First-principles data

With DFT-PBEsol, we obtain for HfSi5N8 in R-3m (on the lattice of GeSi5N8) a hole mass (harmonic mean over directions) of 0.637 m_e.
Calculations on Cd₈S₇Se in P3m1, no. 156 with PBE+D3 yield a calculated band gap of 0.90 eV.
With RPBE, we obtain for an ultrathin sheet of Mo₂S₂SeTe (remark: doubtful: it includes the strain energy of another functional's geometry) an energy of formation of -0.60 eV/atom.
With PET-OMAD-S (machine-learned potential), we obtain for In₂GaAlN₄ in P3m1, no. 156 (biaxially strained by +1.5% in the (112̄0) plane, cell otherwise fixed) an energy relative to the unstrained cell of 6.740 meV/atom and a mean in-plane stress, positive in tension of 5.254 GPa.
Calculations on Na3ScCl6 in P21/c (-2.4% biaxial strain in the (001) plane, other dimensions held) with DFT-PBE yield a mean distance to the nearest neighbour of 2.573 Å, a shortest distance from Cl to its first shell of neighbours of 2.475 Å and a longest distance from Cl to its first shell of neighbours of 3.038 Å.
Calculations on TiSiO₄ in Cmmm, no. 65 with DFT-PBEsol yield a density of 4.220 g/cm³, a mean distance to the nearest neighbour of 1.831 Å, a lattice constant a of 6.252 Å, a lattice constant b of 6.307 Å, a lattice constant c of 2.793 Å and a mean distance from the Ti site to its 6 nearest neighbours of 1.942 Å.
With DFT-r2SCAN, we obtain for Hf3Mo3C2N4 in P3m1 (+1.5% biaxial strain in the (11-20) plane) a calculated band gap of 0.00 eV.
Calculations on MgZnO₂ in P3m1, no. 156 (+1.6% biaxial strain parallel to (0001)) with DFT-PBEsol yield a mean electron mass of 0.25 m_e.
With DFT-PBEsol, we obtain for an ultrathin sheet of SnS (fixed SnSe cell) a mean distance to the nearest neighbour of 2.548 Å, a height between the outermost atoms of 2.724 Å and a mean distance from the S site to its 5 nearest neighbours of 2.917 Å.
Calculations on AlTaO₄ in Cmmm, no. 65 with DFT-PBEsol yield a calculated band gap of 1.82 eV.
With PBE+D3, we obtain for GeSSe in P3m1, no. 156 a bulk modulus of 35 GPa.
Calculations on KCr3O8 in C2/m (no spin) with DFT-PBE yield an energy relative to the ferromagnetic start of 267.4 meV per Cr atom.
With DFT (LDA), we obtain for VW₂MoSe₈ in P3m1, no. 156 (remark: doubtful: it includes the strain energy of another functional's geometry) an energy of formation of -0.66 eV/atom.
With DFT-PBE, we obtain for Ni₅Au₈Cu₂ in Immm, no. 71 an energy of formation of 0.06 eV/atom.
Calculations on Zr2WHfSi4 in Pm with DFT-PBE (remark: doubtful: it includes the strain energy of another functional's geometry) yield an energy of formation of -0.64 eV/atom.
With DFT-PBEsol, we obtain for spinel ZnSc₂O₄ a static permittivity of 16.8.